Experiment gives KMgF3 (Pm-3m) a bulk modulus of 75.6 GPa (perovskite, single crystal, 298 K, adiabatic, ultrasonic pulse). With AFQMC, we obtain for perovskite potassium magnesium fluoride a bulk modulus of 79 GPa. With rev-vdW-DF2, we obtain for Li₃InMn₄Sn₄ (I4mm, tetragonal) a net magnetic moment μ of 1.08 μB per atom. Calculations on Cs2MgGeTe4 (I-42m) with r²SCAN yield a theoretical density of 4.634 g/cm^3, a mean nearest-neighbor separation of 2.913 Å, a cell length a of 9.224 Å, a unit-cell parameter c of 7.355 Å and an average Cs-site bond length (10 nearest neighbors) of 3.893 Å. With MACE-MPA-0 (machine-learned potential), we obtain for Cd₄Zn₂Al (I4/mmm, tetragonal) (remark: doubtful: it relaxed to a cell whose proportions differ from the given one's by over 8%) a bulk modulus of 43 GPa. Calculations on Ba₂LuPO₆ (Fm-3m, cubic) with GGA-PBEsol yield an E_f of -2.93 eV per atom. Calculations on Cd₂GeTe₄ (I-4, tetragonal) with PET-MAD-S 1.6 (machine-learned potential) yield a lowest q = 0 optical phonon frequency ν_opt (minus sign if imaginary) of 44.63 cm^-1. Calculations on BaFeAsO₆ (P312, trigonal) with GW (G0W0@r2SCAN) (remark: not the ground state) yield a theoretical Eg of 2.36 eV. With r²SCAN, we obtain for ordered Ga₀.₅Al₀.₅P₀.₇₅Sb₀.₂₅ (Amm2, orthorhombic) (remark: without LO-TO splitting) a highest optical phonon frequency at Γ of 416 cm^-1. With HSE, we obtain for IrAl₂ (P-62m, hexagonal) a N(E) within ~0.2 eV of EF of 0.183 states/eV per atom. With RPA@r2SCAN, we obtain for Hf₃C₂O (P-3m1, trigonal) an E_f of -1.61 eV per atom. Calculations on GaSbTe3 (P21/m) with MACE-MPA-0 (machine-learned potential) yield a bulk modulus of 22 GPa. With BEEF-vdW, we obtain for Cu₃Ag₃Al₂ (P-62m, hexagonal) (remark: doubtful: it includes the strain energy of another functional's geometry) an E_f of -0.05 eV per atom. Calculations on delafossite AgAlO2 (R-3m) (+0.8% biaxial strain in the (0001) plane) with GGA-PBEsol yield a lowest q = 0 optical phonon frequency ν_opt (minus sign if imaginary) of 99.91 cm^-1, a mean phonon thermal conductivity κph at a temperature of 300 K of 39.28 W/m-K, a lattice thermal conductivity perpendicular to the c axis at 300 K of 40.13 W/m-K, a c-axis lattice thermal conductivity at 300 K of 37.59 W/m-K and an average lattice thermal conductivity of the isotopically pure crystal at 300 K of 39.72 W/m-K. With HSE12, we obtain for K₂Li₂ZrSe₄ (C2/m, monoclinic) (remark: doubtful) an electron band mass of 0.50 m₀. Calculations on Ru₂Ag (R32, rhombohedral) with HSE yield a theoretical Eg of 0.00 eV. With r²SCAN, we obtain for Hf₄RhZn (P4/mmm, tetragonal) ((001) biaxial strain, ε = +1%) a strain along the (001) plane normal of -1.147 %.